At the PBEsol level, tetragonal Co4Mn2SiGe (P4/mmm) (-2% equibiaxial strain in (001)) shows a mean atomic volume of 11 Å³ per atom.
At the PBEsol level, hexagonal GeAs2O7 (P6_3/m) shows a mean atomic volume of 14 Å³ per atom.
According to HSE12, tetragonal Ag3AuY2 (P4mm) has a mean atomic volume of 21 Å³ per atom.
According to HSE06+D3, YAlCl6 (C2) (-2% biaxial strain in the (001) plane) has a mean atomic volume of 26 Å³ per atom.